[DFT-PBE] ordered Hf0.5Zr0.5C (R-3m, #166), -2.4% biaxial strain in the (0001) plane: computed energy band gap = 0.00 eV
[DFT-PBEsol] ScInAl2As4 (I4/mmm): volume per atom = 20.1 Å³/atom
[SevenNet-0 (machine-learned potential)] Ge3Sn3N8 (P-6): Voigt–Reuss–Hill shear modulus = 46.78 GPa, Hill Young's modulus EH = 124.1 GPa, C11 = 177.1 GPa, C12 = 101.6 GPa, C13 = 66.76 GPa, C33 = 251.4 GPa
[DFT-PBEsol] Al3GaIn2N6 (P31m, #157): directionally averaged hole effective mass (harmonic mean) = 0.456 m0